Simulation summary

compound & symmetry & case & functional & thermopower at 900 K for 10¹⁹ cm⁻³ hole doping within the constant scattering time approximation [μV K⁻¹] & m*_cond (10¹⁹ holes/cm³, 900 K) [mₑ] & N_v*K* (p-type, 10¹⁹ cm⁻³, 900 K) & p-type power factor maximised over carrier concentration at 900 K for a 10 fs scattering time [μW/(cm K²)] & p-type PF_max (best axis, 900 K, τ = 10 fs) [μW/(cm K²)] & peak σS² along the most favourable axis relative to σS² along the least favourable axis at equal p-type doping (900 K) \\
\hline
ZrIBr & Cm & temperature: 900, bands: hse06, doping: 19 & Boltzmann transport at a constant relaxation time (r2SCAN's bands fitted to HSE06's, with spin-orbit coupling) & 444 & 0.68 & 2.1 & 34.4 & 52.3 & 10.7 \\